Simulation summary

DD-RSH-CAM run on γ-InSe, substitutional boron impurity at the selenium site (B_Se), on the 3a site with 3 In neighbours at a mean 2.65 Å finished: charge-state transition level (0/-) referenced to the VBM = 0.48 eV, charge-state transition level (0/-) under the CBM = 0.96 eV
G0W0@r2SCAN + r2SCAN relaxation energies run on zinc blende BN, interstitial oxygen (O_i) (remark: a lower state may be missing; the host's gap may be too narrow; not converged with the cell's size; not checked against measurements) finished: charge-state transition level (+/0) referenced to the VBM = 1.87 eV
r²SCAN run on α-Al2O3, vacant aluminum site (Va_Al), net spin 3 μB at charge 0 and 2 μB at charge -1 (remark: the spin is unsure; this method missed its lab check) finished: charge-state transition level (0/-) referenced to the VBM = 0.79 eV, charge-state transition level (0/-) under the CBM = 6.36 eV
r²SCAN run on wurtzite GaN (P63mc), P on N's site next to a vacancy of N, in its lowest form at each charge (remark: not checked against measurements) finished: charge-state transition level (0/-) referenced to the VBM = 2.32 eV, d(ET − EV)/dp, 0/-1 level = 3 meV/GPa, ∂(E_CBM − ε(0/-1))/∂P = 32 meV/GPa
r²SCAN run on interstitial Rh atom in fluorinated silicate glass (SiOF) containing 7% F, mean over cells' lowest sites (remark: not checked against measurements; the glass is a bond-switching model; inside a band) finished: charge-state transition level (3+/2+) referenced to the VBM = -1.64 eV
HSE run on ZnTe, interstitial titanium (Ti_i) (remark: a lower state may be missing; spin-orbit coupling matters here, and is left out; less sure for a partly filled d or f shell; this method missed its lab check) finished: charge-state transition level (2+/+) referenced to the VBM = 0.90 eV, charge-state transition level (2+/+) under the CBM = 1.43 eV
r2SCAN with HSE06 band edges run on ordered In0.125Al0.875N (Cm), substitutional chromium impurity at the aluminum site (Cr_Al), an ordered alloy, on the 4b site with 4 N neighbours at a mean 1.89 Å (remark: less sure for a partly filled d or f shell; a charge may not be stable; an unsure finite-size correction; the host's gap may be too narrow; this method missed its lab check) finished: charge-state transition level (3+/2+) referenced to the VBM = 0.09 eV, charge-state transition level (3+/2+) under the CBM = 4.44 eV
G0W0@r2SCAN + r2SCAN relaxation energies run on baddeleyite (ZrO2), substitutional nickel impurity at the zirconium site (Ni_Zr) (remark: less sure for a partly filled d or f shell; the host's gap may be too narrow; not converged with the cell's size; not checked against measurements) finished: charge-state transition level (0/-) referenced to the VBM = 1.61 eV